DFT results

adsorbed SiH3Cl → adsorbed SiH3 + adsorbed Cl on Co/Si-terminated CoSi(100) bearing 2.6 acac ligands per nm², 1.56 nm² cell, acac: acetylacetonate by r²SCAN+rVV10//rev-vdW-DF2 (remark: the same calculation in rev-vdW-DF2 missed its lab check on clean surfaces' barriers; the barrier may be too high, as the path starts above the reactants' lowest state; the slab's lower magnetic state isn't used; the clean surface's cell may differ in width) → E_TS(covered) − E_TS(clean), both relative to the gas phase 1.33 eV
low quartz (silica), As replacing Si next to Zr replacing Si, spin magnetic moments of 1 and 0 μB in charge states 0 and -1, respectively by HISS + one-dimensional multiphonon theory with HSE06 coupling (remark: one charge is never the lowest (negative U); from an extrapolated curve; other routes probably dominate; such values missed their lab check badly, and real capture can be far faster) → hole capture cross section by direct multiphonon emission at 300 K for the defect in charge state -1 3.7e-22 cm²
reaction Si3H8* → SiH3SiH2SiH2* + H* on Si-terminated MnP-type RhSi(011) (axes b < a < c) precovered with 4.4 PF3 per nm², A = 1.58 nm² by RPBE//rev-vdW-DF2 (remark: the saddle has no imaginary mode on a rigid slab; the clean surface was searched harder than the layer; it binds differently on the clean surface) → E_TS(covered) − E_TS(clean), both relative to the gas phase 0.79 eV
α-Al2O3 in R-3c, Ca on Al's site next to Hf on Al's site, charge +2, spin 1, about C1 symmetry, nucleus: Al with 6 O at 1.79 to 2.16 Å, 5.86 Å from the atom with the most spin by DD-PBE0 on HSE06 geometries → ²⁷Al C_Q -7.02 MHz, spin-up minus spin-down electron count in the atom's Voronoi cell -0.008 electrons
amorphous In2O3, In atom (with a share of the trapped electrons; neighbours O at 2.15, 2.20, 2.20, 2.27 and 2.37 Å; nearest metal In at 2.82 Å; 2.1 Å from the defect) at an O vacancy with one H 2.6 Å away (charge -1; as H on metal; the missing O was bonded to 4 In; the metals nearest to the vacant site are In at 1.8 Å, In at 2.1 Å, In at 2.3 Å, In at 3.0 Å and In at 3.9 Å) by HSE06 ΔSCF on r²SCAN geometries (remark: not checked against measurements; a learned potential made the glass; it may ionize in a larger cell; metals trap two of the electrons, and in HSE06 such forms are almost never as stable as charge +1; without the cell's charged background, about 0.2 eV higher per unit of positive charge) → XPS chemical shift ΔE_b of the In 3d level relative to its mean in the defect-free film -0.14 eV
additional F atom in a-W64B20N16, one cell, deepest site, neighbors: W (2.08 Å), W (2.18 Å), W (2.30 Å), ZPE excluded by PBEsol on rescaled r²SCAN geometries (remark: not checked against measurements; a most stable site has a host atom moved to another place, and a lower one may have been missed; a learned potential made the glass) → solution energy E_sol at the lowest-energy site (per atom, referenced to F2 gas) -1.79 eV
hydroxylated (001) face of anatase-phase TiO2 bearing 4.7 terminal OH groups per square nanometer, C atom (in C4H9O; bonded to O and 3 C) of the adsorbed product of the step OH* + tBuOH → OtBu* + H2O, 0.78 nm⁻² coverage by HSE06 ΔSCF on r²SCAN+rVV10 geometries (remark: the real surface's full reconstruction is left out; the product may have lower forms) → C 1s binding energy (referenced to the vacuum level of the adsorbate-free surface, calibrated to one measured line) 291.91 eV
reconstructed, F-bearing fluorinated monoclinic HfO2(-111) surface with 4.6 HF adsorbed per nm², removal of one surface atom as HfF4(g), cell area 1.31 nm² by rev-vdW-DF2//r²SCAN+rVV10 (remark: not checked against measurements; a rebuilt layer, which a real surface needn't reach; an upper bound) → E_rem, lowest value among the sites found, any ligands sourced from the surface 1.62 eV
Si(100)-(2×1):Br with one Br per dimer atom, etch step (*Si)2SiBr2 + HCl(g) → (*Si)SiBr2Cl + *SiH (HCl breaking the Si-Si back bond; once the site has reacted with 1 Br2), in-plane cell area of 1.18 nm² by transition-state theory on RPBE//r²SCAN+rVV10 (remark: r2SCAN+rVV10 missed its lab check on barriers; a barrierless path may exist; a lower path may exist; includes the strain of a crowded layer; one ligand starts as a bridge to another atom) → log10 of the forward rate per vacant site (s⁻¹) from the gas at a reactant partial pressure of 1 Torr and 25 °C -41.9, log10 of the forward rate per vacant site (s⁻¹) from the gas at a reactant partial pressure of 1 Torr and 250 °C -22.9, log10 of the forward rate per vacant site (s⁻¹) from the gas at a reactant partial pressure of 1 Torr and 600 °C -12.7
ZrSiO4 (amorphous), reaction Zr-O + NH3 → Zr-NH2 + H-O of one molecule with one Zr-O bond, one representative 2.19 Å bond, the attacked zirconium having 7 O neighbours and the leaving O having 1 Si and 2 Zr neighbours at 102° and 105° from the bond, in the reacted configuration by r²SCAN+rVV10 (remark: a learned potential made the glass; other bonds change too) → distance between the attacked Zr and the leaving O 3.72 Å, r(Zr_attacked–N_molecule) 2.17 Å, distance between the N of the molecule and the transferred H 2.80 Å, distance of the transferred hydrogen atom from the leaving oxygen atom 0.98 Å
ZrCl4 adsorbed on bare WC(0001), ending in W, coverage 1.14 per nm², intact by vdW-DF2 (remark: the same calculation in r2SCAN+rVV10 missed its lab check; partly dissociated, with a bond stretched by over 18%; at best metastable, as a reacted form is lower in r2SCAN+rVV10) → ΔE_ads (negative means binding) -1.38 eV
amorphous indium gallium zinc oxide with an atomic ratio of In:Ga:Zn = 1:4:1, In atom (with a share of the trapped electrons; neighbours O at 2.22, 2.31, 2.32 and 2.45 Å; nearest metal In at 2.84 Å; 3.53 Å from the defect) at interstitial H (charge -1; as a hydroxyl; nearest metals Zn at 2.7 Å, In at 2.7 Å, In at 3.1 Å, Zn at 3.2 Å and Ga at 3.3 Å) by LAK ΔSCF on r²SCAN geometries (remark: not checked against measurements; a learned potential made the glass; metals trap two of the electrons, and in HSE06 such forms are almost never as stable as charge +1; without the cell's charged background, about 0.2 eV higher per unit of positive charge) → XPS chemical shift ΔE_b of the In 3d level relative to its mean in the defect-free film -0.06 eV
m-ZrO2(001) with 7.5 bridging OH nm⁻², after F substitution of 5.6 OH nm⁻², cell area 1.07 nm² by rev-vdW-DF2//r²SCAN+rVV10 → E_vac(modified) − E_vac(unmodified), each relative to the potential deep in the slab 0.83 eV
GaN(0001) with 0.75 ML Cl (three per four top-layer Ga atoms), one impact of a neutral 5 eV H atom, along the surface normal, aiming point 0.1 Å from the uppermost Ga atom, trajectory missing Cl 1.8 Å above the top by 1.78 Å and Cl 1.8 Å above the top by 1.85 Å, 0 K slab, at the instant of maximum force on the projectile by r²SCAN molecular dynamics (remark: one trajectory, not a mean) → force on the incident particle 25.2 eV/Å, instantaneous distance of the projectile from the nearest gallium atom 1.05 Å, instantaneous penetration depth of the projectile from the topmost host atom (negative above it) -1.04 Å, projectile KE 0.22 eV
wurtzite aluminum nitride in P63mc, Ir replacing Al, spin magnetic moments of 2 and 3 μB in charge states 0 and -1, respectively by DFT (r2SCAN) → generalized coordinate change ΔQ, charge states 0/-1 4.74 amu^½ Å, max. atomic displacement, 0/-1 0.33 Å
reaction Ru(PhEt)* → Ru(cyclo[C(CH2CH2)CHCHCHCHCH])* + H* on Ru(10-15) precovered with 13.3 O per nm², 1.35 nm² cell, PhEt: ethylbenzene by harmonic transition-state theory on RPBE//rev-vdW-DF2 (remark: the layer rearranges into a higher form than its reference, and a lower one may exist; the surface itself rearranges; the search may have missed a lower arrangement of the layer) → log₁₀(k_−1/s⁻¹), reverse step, per site with θ = 1 for each reacting adsorbate, T = 300 °C 1.7